First-principles data

According to a constant relaxation time in r2SCAN with spin-orbit coupling, CaSb2Te4 (R-3m) (temperature: 300, doping: 20) has a thermopower at 300 K for electron doping of 10²⁰ cm⁻³ within the constant scattering time approximation of -54 μV K⁻¹ and a p-type Seebeck coefficient S (CRTA, p = 10²⁰ cm⁻³, T = 300 K) of 81 μV K⁻¹.